rev-vdW-DF2 run on interstitial oxygen just below the ruthenium (10-10) surface, 14.4 O/nm² adlayer (10 per cell), weakest-bound atom placed in its most stable position at most 2.15 Å beneath the surface, all others adsorbed finished: vibrational frequency of O in the fixed host (lowest of three modes) = 575 cm⁻¹, vibrational frequency of O in the fixed host (middle of three modes) = 590 cm⁻¹, vibrational frequency of O in the fixed host (highest of three modes) = 678 cm⁻¹